Calculated properties

a free-standing (110) film of 8 cation layers cut from monoclinic (P21/c) ZrO2 (at -3% biaxial strain, bare) was studied in r2SCAN+rVV10 (remark: not checked against measurements; the k-mesh can miss a band edge), where its electron affinity (from the bulk band edge, mean of both faces) equals 1.73 eV. Within r2SCAN+rVV10, rock salt AlN with Ga on 83.3% of the cation sites (stress-free, one quasi-random Ga40Al8N48 cell) is found to have a mean Bader charge of Ga of 1.77 e, a mean Bader charge of Al of 2.53 e and a mean Bader charge of N of -1.90 e. Within r2SCAN on HSE06 geometries, Pt on Si's site next to interstitial F in diamond cubic Si [Fd-3m] (charge 0, spin 1/2, about Cs symmetry, nucleus: Si with 3 Si at 2.34 to 2.36 Å and 1 Pt at 2.35 Å, 2.35 Å from the atom with the most spin, mean of 2 alike) (remark: sensitive to the k-mesh; rough, as it's sensitive to the k-mesh; the isotropic part lacks core polarization) is found to have an isotropic ²⁹Si hyperfine coupling a of -87.0 MHz and an axial ²⁹Si hyperfine coupling b (A∥ = a + 2b) of -16.7 MHz. Within r2SCAN+rVV10, polar orthorhombic (Pca21) ZrO2 with Ba on 3.12% of the cation sites and compensating vacancies on 1.56% of the O sites ((111) thin film under -3% biaxial strain, one quasirandom Zr31BaO63 supercell) is found to have a volume per cation site of 32.98 Å³, a mean polar displacement of the anions from their fluorite sites of 0.319 Å and a mean in-plane stress (positive if tensile) of -12.5 GPa. oxygen vacancy in amorphous InGaZnO4 (realization no. 6 of the 168-atom cell) was studied in DD-PBE0 (remark: a learned potential made the glass; not checked against measurements), where its long-range migration barrier from the deepest site (charge +2) equals 1.43 eV. Within DD-r2SCAN, Br on O's site in monoclinic HfO2 [P21/c] (on the O site with 3 Hf neighbours at a mean 2.08 Å, net spin 0 μB at charge +3 and 1 μB at charge +2) (remark: it has rearranged away from the named sites; a lower electronic state was found; one charge is never the lowest (negative U); such values missed their lab check) is found to have a vertical emission energy if radiative (electron capture at charge +3) of 2.05 eV. HCHO(a) → CH2(a) + O(a) on the Si-terminated (110) face of Mo3Si was studied in optB88-vdW//rev-vdW-DF2 (remark: the same calculation in rev-vdW-DF2 missed its lab check), where its activation barrier from the adsorbed reactant equals 0.60 eV and its energy of the transition state relative to the gas-phase reactant equals -0.71 eV. N on O's site in β-Ga2O3 [C2/m] (charge +2, spin 1/2, on the O site with 3 Ga at a mean 1.91 Å, about C1 symmetry, nucleus: Ga with 5 O at 1.90 to 2.00 Å, 2.98 Å from the atom with the most spin) was studied in DFT-HSE06, where its quadrupole coupling eQVzz/h of ⁶⁹Ga equals 29.0 MHz, its field-gradient asymmetry η equals 0.29, its net spin on the atom (in its Voronoi cell) equals 0.006 electrons, its net s spin on the atom (in its PAW sphere) equals -0.001 electrons and its net d spin on the atom (in its PAW sphere) equals 0.001 electrons.